Calculated properties

4H-carborundum (space group P6₃mc), vanadium atom occupying a Si lattice site neighboring a P atom occupying a Si lattice site, 4H polytype, charge +1, spin 1/2, on the quasi-cubic site of Si and the quasi-cubic site of Si, about C1 symmetry, nucleus: P with 4 C at 1.78 to 1.82 Å, part of the defect, 3.12 Å from the atom with the most spin by DD-PBE0 on HSE06 geometries => atomic spin population (Voronoi partitioning) 0.011 electrons
o-hafnium dioxide (space group Pca2₁), C atom occupying an O lattice site neighboring a C atom occupying an O lattice site, charge +1, spin 1/2, on the O site with 4 Hf at a mean 2.18 Å and the O site with 4 Hf at a mean 2.18 Å, about C1 symmetry, nucleus: Hf with 5 O at 2.03 to 2.22 Å and 2 C at 2.23 to 2.26 Å, 2.23 Å from the atom with the most spin by PBEsol on HSE06 geometries (remark: the electron may be partly the host's own) => atomic spin population (Voronoi partitioning) 0.116 electrons
wurtzite GaN (space group P63mc), Sn on Ga's site next to interstitial F, charge +1, spin 1/2, about C1 symmetry, nucleus: Sn with 4 N at 2.05 to 2.07 Å and 1 F at 2.23 Å, part of the defect, 4.08 Å from the atom with the most spin by r2SCAN on HSE06 geometries => atomic spin population (Voronoi partitioning) 0.000 electrons
HfSiO₄ (hafnium orthosilicate) (space group I4₁/amd), H interstitial neighboring a B atom occupying a Si lattice site, charge -1, spin 1/2, about C1 symmetry, nucleus: Si with 4 O at 1.65 to 1.69 Å, 2.49 Å from the atom with the most spin by DD-PBE0 on HSE06 geometries (remark: this charge is never the stable one) => atomic spin population (Voronoi partitioning) 0.149 electrons
ZrSiO₄ (zirconium orthosilicate) (space group I4₁/amd), Si vacancy neighboring a F atom occupying an O lattice site, charge 0, spin 1/2, about Cs symmetry, nucleus: Si with 4 O at 1.62 to 1.64 Å, 3.38 Å from the atom with the most spin by DD-PBE0 on HSE06 geometries => atomic spin population (Voronoi partitioning) 0.000 electrons
low quartz (silicon dioxide), S atom occupying an O lattice site neighboring a Ge atom occupying a Si lattice site, charge +1, spin 1/2, about C1 symmetry, nucleus: Si with 3 O at 1.58 to 1.59 Å and 1 S at 2.18 Å, 2.18 Å from the atom with the most spin by r2SCAN on HSE06 geometries => atomic spin population (Voronoi partitioning) -0.005 electrons
rutile stannic oxide (space group P4₂/mnm), Ir atom occupying a Sn lattice site, charge +1, spin 1, about D2h symmetry, nucleus: Sn with 6 O at 2.05 to 2.09 Å, 3.21 Å from the atom with the most spin, mean of 2 alike by DD-PBE0 on HSE06 geometries => atomic spin population (Voronoi partitioning) -0.003 electrons
monoclinic ZrO2 (space group P21/c), Ga on Zr's site next to Ta on Zr's site, charge -1, spin 1/2, about C1 symmetry, nucleus: Zr with 7 O at 2.06 to 2.33 Å, 3.27 Å from the atom with the most spin by HSE06 => atomic spin population (Voronoi partitioning) 0.056 electrons, PAW-sphere s spin population of the atom 0.003 electrons, d contribution to the site's PAW-sphere spin magnetisation 0.039 electrons
β-gallia, Ti atom occupying a Ga lattice site neighboring a Ge atom occupying a Ga lattice site, charge +1, spin 1/2, on the Ga site with 4 O at a mean 1.84 Å and the Ga site with 6 O at a mean 2.00 Å, about C1 symmetry, nucleus: Ti with 6 O at 1.96 to 2.13 Å, part of the defect and with the most spin by DD-PBE0 on HSE06 geometries => atomic spin population (Voronoi partitioning) 0.903 electrons
zinc-blende GaAs (space group F-43m), Si on As's site next to Zn on Ga's site, charge -1, spin 1/2, about C3v symmetry, nucleus: Ga with 4 As at 2.45 to 2.46 Å, 6.14 Å from the atom with the most spin, mean of 3 alike by HSE06 => atomic spin population (Voronoi partitioning) 0.008 electrons, PAW-sphere s spin population of the atom 0.001 electrons, p-orbital spin population in the atom's PAW sphere 0.005 electrons, d contribution to the site's PAW-sphere spin magnetisation 0.001 electrons
diamond cubic elemental silicon, Bi–vacancy pair (E center), charge -1, spin 1, about C3v symmetry, nucleus: Si with 4 Si at 2.36 Å, 3.91 Å from the atom with the most spin, mean of 3 alike by HSE06 => atomic spin population (Voronoi partitioning) 0.021 electrons, PAW-sphere s spin population of the atom 0.002 electrons, p-orbital spin population in the atom's PAW sphere 0.008 electrons, d contribution to the site's PAW-sphere spin magnetisation 0.001 electrons
HfZrO₄ (hafnium zirconate) (space group Pc), O vacancy neighboring an Y atom occupying a Zr lattice site, polar orthorhombic phase, Hf and Zr in alternate (001) planes, charge 0, spin 1/2, on the O site with 1 Hf and 2 Zr at a mean 2.11 Å, about C1 symmetry, nucleus: Y with 7 O at 2.20 to 3.00 Å, part of the defect, 3.82 Å from the atom with the most spin by PBEsol on HSE06 geometries => atomic spin population (Voronoi partitioning) 0.192 electrons